When Be5Te3Se2 in I-4m2 is calculated with r2SCAN+rVV10, the net spin moment is 0.00 Bohr magnetons per atom.

When chalcopyrite CGSe in I4̄2d is calculated with HSE06, the net spin moment is 0.00 Bohr magnetons per atom.

When BaFe(PO4)F2 in P21/c is calculated with r2SCAN+U, the net spin moment is 0.00 Bohr magnetons per atom.

We ran r2SCAN+rVV10 on Li₄BeCl₆ in Cc and found that its net spin moment is 0.00 Bohr magnetons per atom.

We ran r²SCAN on YPt₄ in Imma and found that its net spin moment is 0.00 Bohr magnetons per atom.

When Cd4ZnTe5 in I-4 is calculated with HSE06, the net spin moment is 0.00 Bohr magnetons per atom.

We ran r²SCAN on Sc₃NiSi₃ in C2/m and found that its net spin moment is 0.00 Bohr magnetons per atom.

When LuMoO₄ in P1̄ is calculated with r2SCANh, the net spin moment is 0.00 Bohr magnetons per atom.

We ran r²SCAN on BaPt5Ge2 in Pnma and found that its net spin moment is 0.00 Bohr magnetons per atom.

We ran HSE06 on Mg2ZnS3 in Cc and found that its net spin moment is 0.00 Bohr magnetons per atom.

When Y₂Ga₃ in I4/mmm is calculated with r²SCAN, the net spin moment is 0.00 Bohr magnetons per atom.

When ZrPd2 in I4/mmm is calculated with r2SCAN+rVV10, the net spin moment is 0.00 Bohr magnetons per atom.

When strontium samarium oxide in Fd3̄m is calculated with r²SCAN (remark: 4f moments left out), the net spin moment is 0.00 Bohr magnetons per atom.

We ran r²SCAN on dicalcium hexaborate in P2₁/c and found that its net spin moment is 0.00 Bohr magnetons per atom.

When BaLaSmCuO₅ in Cmmm is calculated with r2SCAN+rVV10 (remark: 4f moments left out; the magnetic order is undecided), the net spin moment is 0.11 Bohr magnetons per atom.

We ran PBEsol on Sc₃CrC₃ in Cmcm and found that its net spin moment is 0.00 Bohr magnetons per atom.

We ran r²SCAN on AcHg2O in P21/m and found that its net spin moment is 0.00 Bohr magnetons per atom.

When MgV₂O₄ in I4₁/a is calculated with r2SCAN+U, the net spin moment is 0.00 Bohr magnetons per atom.

When CaPt₅Si₂ in Immm is calculated with r²SCAN, the net spin moment is 0.00 Bohr magnetons per atom.

When disodium metasilicate in Cmc2₁ is calculated with HSEsol, the net spin moment is 0.00 Bohr magnetons per atom.

When CaFeOSe in Pnma is calculated with r2SCANh, the net spin moment is 0.00 Bohr magnetons per atom.

We ran r2SCAN+rVV10 on LaAuSb₂ in P4/nmm and found that its net spin moment is 0.00 Bohr magnetons per atom.

When AgV₃O₈ in P2₁/m is calculated with r2SCAN+D4, the net spin moment is 0.00 Bohr magnetons per atom.

We ran r²SCAN on ThRh₂Au in P4/mmm and found that its net spin moment is 0.00 Bohr magnetons per atom.

We ran r2SCAN+rVV10 on Y₂PbTe in P4/mmm and found that its net spin moment is 0.00 Bohr magnetons per atom.

We ran r²SCAN on Y₄Al₄O₁₁ in P1 and found that its net spin moment is 0.00 Bohr magnetons per atom.

We ran r²SCAN on Sr₅Sn₃ in I4/mcm and found that its net spin moment is 0.00 Bohr magnetons per atom.

When KTl(CN)4 in I41/a is calculated with r²SCAN, the net spin moment is 0.00 Bohr magnetons per atom.

When NaGe₂N₃ in Cmc2₁ is calculated with r2SCAN+rVV10, the net spin moment is 0.00 Bohr magnetons per atom.

We ran r²SCAN on K₃Hg₁₁ in Immm and found that its net spin moment is 0.00 Bohr magnetons per atom.

We ran r2SCAN+rVV10 on anhydrous sodium sulfate-II and found that its net spin moment is 0.00 Bohr magnetons per atom.

When LaAgF₄ in P4/mmm is calculated with HSEsol, the net spin moment is 0.00 Bohr magnetons per atom.